Computed values

a ligand-transfer intermediate in the gas-phase reaction Ta(CH3O)5 + Al(CH3)3 → Ta(CH3O)4(CH3) + Al(CH3O)(CH3)2 (in the singlet state, with the new bonds and those yet to be cleaved) was studied in ωB97M-V//ωB97X-D3(BJ) (remark: not checked against measurements), where its ΔH(298 K) relative to separated reactants equals -126.8 kJ mol⁻¹.
Within HSE06 on r²SCAN geometries, an H atom (neighbours Ga at 1.56 Å (which has 3 O), In at 2.33 Å (5 O); nearest O at 2.52 and 2.66 Å) at an O vacancy holding one H (charge +1; as H on metal; the missing O was bonded to 2 In and 2 Ga; nearest metals Ga at 1.9 Å, In at 2.3 Å, Ga at 2.4 Å, In at 2.5 Å and Ga at 3.4 Å) in a-InGaO (In:Ga = 3:1) (remark: such values missed their lab check, which had only other elements; a learned potential made the glass; the structure isn't a minimum in HSE06; includes a lasting rearrangement of the glass) is found to have a ²H quadrupole coupling constant C_Q of 0.083 MHz and an electric field gradient asymmetry parameter of 0.08.
A Zn atom (bonded to 5 O at 1.95 to 2.32 Å) in amorphous In-Ga-Zn-O (In:Ga:Zn = 1:1:4) (pristine, quenched model 5) was studied in r²SCAN with semicore states (remark: such values missed their lab check; a learned potential made the glass), where its C_Q (e²qQ/h) of ⁶⁷Zn equals -21.8 MHz.
Within hybrid DFT (HSE06), a Bi_Si-Zn_Si pair in diamond cubic Si (space group #227) (charge 0, spin 1/2, about Cs symmetry, nucleus: Si with 4 Si at 2.35 to 2.36 Å, 6.05 Å from the atom with the most spin, mean of 2 alike) (remark: probably depends on the cell's size; the isotropic part lacks core polarization) is found to have a Si-29 contact hyperfine constant of -6.24 MHz and a ²⁹Si anisotropic hyperfine parameter b (with A∥ = a + 2b) of -3.91 MHz.
Within ωB97M-V//ωB97X-D3(BJ), the gas-phase dissociation GaH2(hmds)⁻ → GaH2 + hmds⁻ (hmds: bis(trimethylsilyl)amido) (remark: not checked against measurements) is found to have an energy of dissociation at 0 K of 1.92 eV.
Within transition-state theory on r²SCAN+rVV10, a single Pt adatom on Al(111) under 1.5% of biaxial tension (remark: not checked against measurements; the adatom is metastable, as it's lower once it enters or rearranges the surface; the prefactor is assumed, and may be tenfold off) is found to have a surface exchange rate per path for the adatom at 25 °C of 5.5e+08 s⁻¹, a surface exchange rate per path for the adatom at 100 °C of 4.5e+09 s⁻¹, a surface exchange rate per path for the adatom at 250 °C of 5.3e+10 s⁻¹ and a surface exchange rate per path for the adatom at 400 °C of 2.2e+11 s⁻¹.
The reaction Al-O + H2 → Al-H + H-O of one molecule with one Al-O bond in HfAl2O5 glass (averaged over 3 representative bonds) was studied in rev-vdW-DF2 on r²SCAN+rVV10 geometries (remark: barely checked against measurements; a learned potential made the glass; probably about 0.2 eV too low, to judge by coupled cluster on molecules; the search is unsure in glasses with a metal; many such bonds gave no path; at some sites the attacked bond doesn't fully break), where its transition-state energy relative to the gas-phase molecule and pristine glass equals 2.66 eV.
the reaction CCHC(O)O* → CHC* + CO2* on Pt(111) was studied in rev-vdW-DF2 (remark: not checked against measurements), where its ΔE_r (each adsorbed species calculated separately) equals 0.20 eV.
the reactant complex of the gas-phase ligand exchange MoF5 + SiH3N(CH3)2 → Mo(N(CH3)2)F4 + SiH3F (doublet) was studied in r²SCAN-D4//ωB97X-D3(BJ) (remark: not checked against measurements), where its ΔH(298 K) relative to separated reactants equals -123.3 kJ mol⁻¹.
aluminum and hydrogen co-doped monoclinic ZrO2 (P21/c) with cation-site and anion-site dopant fractions of 6.25% and 3.12% respectively (unstressed, disorder represented by a single Zr30Al2O62H2 quasirandom cell) was studied in DFT (r2SCAN) (remark: not checked against measurements), where its shortest edge length of the pseudo-cubic unit cell equals 5.157 angstrom, its intermediate pseudocubic lattice constant equals 5.180 angstrom and its max(a_pc, b_pc, c_pc) equals 5.318 angstrom.
Within r²SCAN+rVV10 on rev-vdW-DF2 geometries, an ordered monolayer of the silanetriol C12H28O3Si (O-H* + R-Si(OH)3 → O-Si(OH)2R* + H2O, R = dodecyl) on hydroxylated m-HfO2(-111), 2.3 terminal OH nm⁻² and 2.3 bridging OH nm⁻² (molecules packed at 2.29 per nm², 1 to a cell) (remark: not checked against measurements; the silanes aren't cross-linked; protons moved, so the layer isn't quite the equation's product; includes a rearrangement of the surface) is found to have a reaction energy per molecule relative to the uncoated surface and gas-phase molecules (negative = favorable) of -2.63 eV.
An O atom (bonded to 3 Ga; 3.28 Å from the defect) at an O vacancy (charge 0; the missing O was bonded to 1 Ga and 2 Zn; nearest metals Zn at 1.4 Å, Ga at 1.7 Å, Zn at 1.9 Å, Ga at 3.1 Å and Ga at 3.4 Å) in a-GaZnO (Ga:Zn = 1:1) was studied in LAK on r²SCAN geometries (remark: such values missed their lab check; a learned potential made the glass), where its ¹⁷O quadrupole coupling constant (C_Q) equals 5.37 MHz.
An ordered monolayer of the alcohol C10H5F17O (R-OH → RO* + H*, R = 1H,1H,2H,2H-perfluorodecyl, H* on a surface anion) on bare tetragonal SrTiO3(001), TiO2-ended (molecules packed at 2.2 per nm², 2 to a cell) was studied in rev-vdW-DF2, where its no. of gauche bonds in tails equals 0 per cell, its average number of bonds to the surface equals 1.5 per molecule, its average O(molecule)–Ti(surface) bond distance equals 1.83 angstrom and its d(F_mol–Ti_surf) equals 2.54 angstrom.
Within optB88-vdW//rev-vdW-DF2, the reaction OH* → H* + O* on Si/Ti-terminated C54-TiSi2(131) (axes a < b < c) (remark: not checked against measurements) is found to have a ΔE_r (each adsorbed species calculated separately) of -0.64 eV.
the first transition state in the aqueous cleavage of the Si-O bond of Si(OH)2-O in the ring Si(OH)2O(SiH2O) (a cluster model of strained SiO2) by H2F3⁻ (3 further explicit waters, etchant at 1 mol/L, associative path; at this point: Si-F forms) was studied in B3LYP-D4/C-PCM, where its length of the Si–O bond to the leaving group equals 1.714 angstrom, its unsigned wavenumber of the imaginary mode equals 176 cm⁻¹, its Si···F distance for the bond being formed equals 2.410 angstrom and its angle between the incoming and leaving groups at the reaction center equals 165 deg.
the gas-phase reaction of RuCl4 with N2H4 giving the oxidative-addition product Ru(NH2)2Cl4 was studied in PBE0-D3(BJ) on a saddle from the learned potential OrbMol-v2 (remark: not checked against measurements; DFT didn't confirm this saddle; a ground state's spin is unsure), where its ΔE_el(separated reactants → TS) for step 2 of 2 on the singlet potential energy surface equals 97.9 kJ mol⁻¹.
Within LAK on r²SCAN geometries, an O atom (bonded to 4 In at 2.05 to 2.29 Å) in a-InZnO (In:Zn = 2:1) (pristine, quenched model 3) (remark: such values missed their lab check; a learned potential made the glass) is found to have a ¹⁷O quadrupole coupling constant (C_Q) of -2.49 MHz.
A P_Si-Ti_Hf pair in hafnon (HfSiO4) (ground-state structure at each charge state q) was studied in hybrid DFT (HSE06) (remark: the supercell may bias an open shell's anisotropy; not checked against measurements), where its CTL (+1/0) referenced to the valence band edge, cell volume changed hydrostatically by -1.5% equals 3.465 eV, its CTL (+1/0) referenced to the valence band edge, cell volume changed hydrostatically by +1.5% equals 3.247 eV, its Fermi level above E_V at which the stable charge state changes between +1 and 0, with -2% biaxial strain in the (001) plane equals 3.561 eV, its Fermi level above E_V at which the stable charge state changes between +1 and 0, with +2% biaxial strain in the (001) plane equals 3.196 eV, its thermodynamic transition level (+1/0) relative to the valence band maximum, uniaxial stress along [100] giving -1% strain, energetically preferred orientation equals 3.389 eV and its thermodynamic transition level (+1/0) relative to the valence band maximum, uniaxial stress along [100] giving +1% strain, energetically preferred orientation equals 3.303 eV.
Within DFT (r2SCAN), an O atom (neighbours Zn at 1.97 Å (which has 4 O), In at 2.08 Å (4 O), In at 2.16 Å (5 O), In at 2.55 Å (6 O); 3.02 Å from the defect) at interstitial H (charge -1; as H on metal; nearest metals Zn at 1.7 Å, In at 2.0 Å, Zn at 2.7 Å, In at 2.8 Å and Zn at 2.9 Å) in amorphous In-Zn oxide (In:Zn = 1:2) (remark: such values missed their lab check; a learned potential made the glass; usually not the lowest form at this charge; includes a lasting rearrangement of the glass; the sign means little, as η is near 1) is found to have a ¹⁷O quadrupole coupling constant (C_Q) of 1.40 MHz and an electric field gradient asymmetry parameter of 0.95.
the Σ17 (410)[001] symmetric tilt grain boundary in fcc Cu (pulled along its normal at 0 K with the lateral lattice held, 54-site bicrystal 3.6 Å across at its narrowest with boundaries 12 Å apart) was studied in DFT (r2SCAN) (remark: not checked against measurements), where its fractional change in ideal strength under tension relative to the perfect lattice pulled identically in its smallest cell equals -39.8 %.
Within hybrid DFT (HSE06), the Na_i defect in Al2SbAs (space group #115) (atomically ordered alloy) (remark: a lower state may be missing; this method missed its lab check) is found to have a highest stable charge q of 1 e and a lower limit of the stable charge states of 0.00 e.
An ordered monolayer of the alkyne C8H6 (R-C≡CH → RCC* + ½ H2, R = phenyl) on adsorbate-free Au(111) surface (molecules packed at 3.43 per nm², 1 to a cell) was studied in rev-vdW-DF2 (remark: this kind of calculation missed its lab check; such tilts were far too large; without the herringbone reconstruction), where its tail tilt angle θ from the surface normal equals 34 deg.
the aqueous-phase oxidation of Al(OH)2(H2O)-NH2 (a model cluster for AlN) with H2O2 at the Al-N bond (with 3 extra water molecules treated explicitly, 1 mol L⁻¹ etchant, oxidation via a multistep mechanism) was studied in ωB97M-V/SMD//B3LYP-D4 (remark: this method missed its lab check; probably too high, as this functional overestimates saddles with a long O-O bond; the metal has fewer neighbors than in many solids, so may react far more easily than its film; the metal may hold too few waters; ωB97M-V's barriers on metals are below measured ones), where its gas-phase electronic contribution to ΔG‡ at 25 °C equals -23.7 kJ mol⁻¹, its solvation part of ΔG_act (continuum model, T = 25 °C) equals 121.2 kJ mol⁻¹, its vibrational zero-point term in the activation Gibbs energy at T = 25 °C equals 0.9 kJ mol⁻¹, its thermal enthalpy term ΔH‡_therm of the Gibbs energy of activation at 25 °C equals -1.7 kJ mol⁻¹ and its −TΔS contribution to ΔG‡ at 25 °C equals 53.9 kJ mol⁻¹.
Within hybrid DFT (HSE06), interstitial Mg in luzonite Ga3AlAs4 (space group P-43m) (an ordered alloy) (remark: a lower state may be missing; the guest may have taken a host atom's site; this method missed its lab check) is found to have a transition level (2+/0) above E_v of 1.17 eV and a transition level (2+/0) below E_c of 0.50 eV.
Within DFT (LDA), polar orthorhombic (Pca21) HfO2 with uncompensated vacancies on 1.56% of the O sites ((001) film at 0% biaxial strain, Hf32O63 cell, uniform polarization reversal with the polar and spacer layers swapping roles) (remark: the same calculation in r2SCAN+rVV10 missed its lab check; real films switch at far lower fields) is found to have an intrinsic coercive field from max. dE/dP along the path, forward switching of 18.9 MV/cm and an intrinsic switching field from the maximum slope of the energy path, backward of 17.4 MV/cm.
Vacancy-mediated migration of Sb in Ru (space group #194) (substitutional on the Ru site, paired with V_Ru) was studied in optB86b-vdW on r²SCAN geometries (remark: the same calculation in r2SCAN missed its lab check on differences between solutes), where its activation energy of diffusion with equilibrium vacancies equals 4.73 eV and its E_a for diffusion at constant c_v equals 1.80 eV.
Within r²SCAN+rVV10//rev-vdW-DF2, the reaction MoCp(CO)2(NO)* → MoCp(CO)(NO)* + CO* on Mo(321) precovered with 10.8 H per nm² (1.67 nm² cell) (remark: the same calculation in rev-vdW-DF2 missed its lab check on clean surfaces' barriers) is found to have an E_a,app (from the gas-phase reactant) of -4.98 eV and a ΔE_TS relative to the clean surface (gas-phase reference for both) of 1.52 eV.
Within r²SCAN+rVV10, a vacuum-separated ZrO2 (112) slab containing 8 cation planes and constructed from the tetragonal structure (space group P42/nmc) (planes indexed using lattice constants 3.6, 3.6, 5.2 Å, after adsorption of 3 NH3 on each face of the 37 Å² cell) (remark: not checked against measurements; the bare film is only metastable; it may have no barrier to the lower form; some molecules are loosely bound and turn easily; sensitive to the arrangement of H; only metastable) is found to have an ionization energy shift with respect to the bare film (referenced to the bulk band edge, average of both faces) of -1.58 eV.
Within r²SCAN+rVV10, a ferroelectric Pca2_1 Hf0.5Zr0.5O2(111) film sandwiched between Ru(0001) electrodes under short-circuit conditions (film of 6 cation layers, cation-ordered alloy, lattice-matched hcp Ru, sharp interfaces and one domain, cubic fluorite as the P = 0 reference, first metal plane of the top electrode made of Mo, P up, toward the top interface) (remark: the same calculation in HSE06 missed its lab check) is found to have a Schottky barrier for electrons Φ_Bn (P away from the contact) of 1.76 eV, a Schottky barrier for electrons Φ_Bn (P toward the contact) of 1.29 eV, an E_F − E_V at the interface that the polarisation points away from of 2.83 eV and a φ_Bp at the interface where P points from the film into the electrode of 3.30 eV.
Within HSE06 ΔSCF, a Si atom (bonded to 4 N at 1.68 to 1.96 Å; 2.4 Å from the defect's centre; 4.9 Å into the amorphous Si3N4 from the interface at the Ga face (0001) of GaN) at an N vacancy (charge +3; 3.7 Å into the amorphous Si3N4 from the interface at the Ga face (0001) of GaN) in a stack of Si3N4 on polar GaN surfaces (remark: atoms' shifts narrowly missed their lab check; one small model of the interface; includes a wider rearrangement of the stack; a bond of the stack has broken; a lower structure may be missing; the frozen core made Si's shifts 12% too large in test molecules) is found to have a Si 2p core-level shift relative to the same atom in the defect-free structure of 1.42 eV.
An O atom (in C5H7O2; bonded to C, and to Y of the surface) of reacted acetylacetone (enol) (split into C5H7O2 (on Y) and H (on O)) on fluorinated bixbyite Y2O3(111) with a bridging fluorine density of 3.1 × 10¹⁴ cm⁻² (surface coverage 0.52 nm⁻²) was studied in r²SCAN+rVV10 (remark: other products may be lower), where its O-C bond distance equals 1.26 angstrom, its adsorbate–surface O–Y bond length equals 2.30 angstrom and its vertical distance above the highest heavy atom of the adsorbate-free surface equals 0.9 angstrom.
Within HSE06 on r²SCAN geometries, an extra Ir atom in hydrogenated amorphous silicon, with 10% H (charge +1, Fermi level at mid-gap, mean over cells' lowest sites) (remark: not checked against measurements; a learned potential made the glass; the glass settled further in some cells) is found to have an E_sol vs. isolated Ir atom of -7.38 eV.